Calculated properties

When tetragonal NbMo<sub>7</sub> in P4/mmm, No. 123 (at 20 GPa) is calculated with revTPSS, the theoretical bandgap energy is 0.00 eV. We ran GW (G0W0@PBE) on zinc-blende aluminium phosphide and found that its theoretical bandgap energy is 2.32 eV. Experiment gives it a band gap of 2.43 eV (zincblende, 300 K, indirect). When C14H16Ag2N6O8 in P-1 (at 2 GPa) is calculated with GW (G0W0@r²SCAN), the theoretical bandgap energy is 4.80 eV. We ran DFT-HSE06 on hexagonal boron nitride (uniaxial strain ∥ [1-100]: +1%) and found that its theoretical bandgap energy is 4.74 eV. As measured, unstrained BN (hexagonal, P63/mmc) has a band gap of 6.4 eV (approximate). When tetragonal KAlSe<sub>2</sub> in I-42d, No. 122 (at 4 GPa) is calculated with mTASK, the theoretical bandgap energy is 5.17 eV. We ran rMS-RPBEl on monoclinic MgRh<sub>6</sub>Pt in C2/m, No. 12 (at 7.5 GPa) and found that its theoretical bandgap energy is 0.00 eV. We ran optB88-vdW on FeTi2S4 in C2/m (at 2 GPa) and found that its theoretical bandgap energy is 0.00 eV. We ran vdW-DF3-opt2 on orthorhombic Mg<sub>4</sub>PdRh in Cmmm, No. 65 and found that its theoretical bandgap energy is 0.00 eV. When monoclinic Na<sub>4</sub>K<sub>2</sub>I<sub>5</sub>Cl in C2/m, No. 12 (shear strain of +3.6% between the [010] and [001] directions) is calculated with DFT-HSE06 (remark: doubtful: the differences between the cells may be largely numerical noise or rounding), the theoretical bandgap energy is 4.51 eV. We ran WC on C4H9NO2Se in P-1 (at 6 GPa) and found that its theoretical bandgap energy is 3.36 eV. We ran PBE0 on tetragonal ZnCd<sub>2</sub>Sn<sub>3</sub>O<sub>6</sub> in P4mm, No. 99 (at 4 GPa) and found that its theoretical bandgap energy is 1.73 eV. When Pt2HfGe2 in I4/mmm is calculated with DFT-HSE06, the theoretical bandgap energy is 0.00 eV. When hexagonal MgPbSSe in P-6m2, No. 187 ((0001)-plane biaxial strain: +1.6%) is calculated with HSE06@PBE, the theoretical bandgap energy is 1.28 eV. We ran r²SCAN+D3(BJ) on triclinic HfZr<sub>2</sub>S<sub>5</sub>Te in P1, No. 1 (56% unlike-species pairs, P1 ordering) and found that its theoretical bandgap energy is 0.95 eV. When PbSn4Te5 in C2/m is calculated with HSE03, the theoretical bandgap energy is 0.31 eV. When orthorhombic zirconium triselenide in Cmcm, No. 63 ((010)-plane biaxial strain: -1%) is calculated with HSE06+D3(BJ), the theoretical bandgap energy is 0.91 eV. Experimentally, unstrained ZrSe3 (ZrSe3 type, P21/m) has an optical gap of 1.2 eV (optical absorption). When cubic Sn<sub>3</sub>HgS<sub>4</sub> in P-43m, No. 215 is calculated with DFT-HSE06 (remark: doubtful: so small a gap may close between the k-points), the theoretical bandgap energy is 0.06 eV. We ran DFT-PBEsol on tetragonal V<sub>5</sub>Se<sub>4</sub> in I4/m, No. 87 (uniaxial strain ∥ [100]: +4.5%) and found that its theoretical bandgap energy is 0.00 eV. When hexagonal BaPb<sub>2</sub> in P6/mmm, No. 191 is calculated with rev-vdW-DF2, the theoretical bandgap energy is 0.00 eV. When monoclinic MnSnS<sub>4</sub> in P2/m, No. 10 (ferromagnetic) is calculated with BEEF-vdW, the theoretical bandgap energy is 0.00 eV. We ran HSE12s on rhombohedral Y<sub>2</sub>Al<sub>3</sub>BN<sub>6</sub> in R3, No. 146 and found that its theoretical bandgap energy is 3.92 eV. We ran DFT-HSE06 on monoclinic Ag<sub>2</sub>SiSe<sub>3</sub> in Cc, No. 9 (in the unit cell of Ag<sub>2</sub>SiS<sub>3</sub>) and found that its theoretical bandgap energy is 2.26 eV. When AgAu2CuIn2 in P3m1 is calculated with OFR2, the theoretical bandgap energy is 0.00 eV. When triclinic C<sub>18</sub>H<sub>12</sub>ClN<sub>3</sub>O<sub>3</sub> in P-1, No. 2 is calculated with HSE06+D3, the theoretical bandgap energy is 3.12 eV.